DFT results

GdOS in No. 64; r2SCAN shifted to the HSE06 gap; index of refraction along a at a wavelength of 589 nm: 2.21; RI at 589 nm (along b): 2.52; RI at 589 nm (along c): 2.53
Cu<sub>3</sub>BiBa<sub>2</sub>O<sub>6</sub> in No. 123; r2SCAN+U; E<sub>f</sub>: -1.6 eV atom⁻¹
In<sub>4</sub>Hg<sub>3</sub>Cl<sub>4</sub> in No. 38; r2SCAN+SOC; valence-band spin splitting Δ<sub>v</sub>: 15 meV; SOC-induced conduction-band spin splitting: 8 meV
InZnTi<sub>4</sub>N<sub>2</sub> in No. 187; DFT (r2SCAN); number of electrons in occupied 3d states per Ti atom: 2.8; mean energy of the filled titanium 3d states measured from the Fermi level: -2.43 eV; number of electrons in occupied 3d states per Zn atom: 9.9; mean energy of the filled zinc 3d states measured from the Fermi level: -6.95 eV; number of electrons in occupied 5s states per In atom: 1.1; mean energy of the filled indium 5s states measured from the Fermi level: -5.99 eV
Ni4Ir2GaSi in P-4m2; DFT (r2SCAN); net magnetization: 0.3 μ_B/atom
HgZrAs<sub>2</sub>O<sub>8</sub> in No. 12; DFT (r2SCAN); mean atomic volume: 16 Å³/atom
CuPt<sub>3</sub>Ba<sub>2</sub>Sb<sub>4</sub> in No. 115; DFT (r2SCAN); mean atoms-in-molecules (AIM) basin volume for Ba: 25.4 Å³; mean atoms-in-molecules (AIM) basin volume for Pt: 25.6 Å³; mean atoms-in-molecules (AIM) basin volume for Cu: 16.6 Å³; mean atoms-in-molecules (AIM) basin volume for Sb: 24.4 Å³
TeSe in P1; r2SCAN+rVV10; K<sub>0</sub>: 23 GPa